compound & symmetry & case & theory & remark & result \\
\hline
ferroelectric LiNbO3 & R3c & C on Nb's site, with the pure elements as reservoirs & HSE06 & a hybrid suits this metal reservoir poorly; not checked against measurements & formation energy (E$_{F}$ = E$_{g}$/2) 6.65 eV; preferred defect charge q with the electron chemical potential at mid-gap -1 e; formation energy E$_{f}$ of the defect with charge +3 for a Fermi level at the top of the valence band 2.68 eV; formation energy E$_{f}$ of the defect with charge -1 for a Fermi level at the top of the valence band 9.26 eV \\
[Cu(C$_{3}$H$_{3}$NS)(H$_{2}$O)$_{5}$]²⁺ in aqueous solution & - & octahedral, doublet, ligand bound by 1 ring N; ligand, in any protonation state: thiazole & ωB97M-V/SMD//B3LYP-D4 with 12 explicit outer waters & - & combined IAO charge of all outer-sphere H2O molecules 0.49 e \\
bare ruthenium(0001) & - & tricarbonyl(2,3-dimethylbutadiene)ruthenium adsorbed on a full inhibitor layer of butanethiol (bound by BuSH → C4H9S* + ½ H2; 5.7 per nm²), 10 Pa gas pressure, 1.57 nm² cell & transition-state theory on optB88-vdW//r²SCAN+rVV10 & not checked against measurements; with estimated vibrations & log10 θ$_{eq}$ of the intact molecule at 250 °C, neglecting reactions -9.3 \\
amorphous In-Ga-Zn oxide (In:Ga:Zn = 5:1:6) & - & O atom (bonded to 2 In and 1 Zn; to 2 In and 2 Zn without the defect; 2.16 Å from the defect) at an O vacancy (charge +2; the missing O was bonded to 1 In, 1 Ga and 1 Zn; nearest metals Zn at 2.4 Å, Ga at 2.7 Å, In at 2.8 Å, Zn at 3.2 Å and Zn at 3.3 Å) & HSE06 on r²SCAN geometries & such values missed their lab check; a learned potential made the glass & C_Q(¹⁷O) 4.71 MHz \\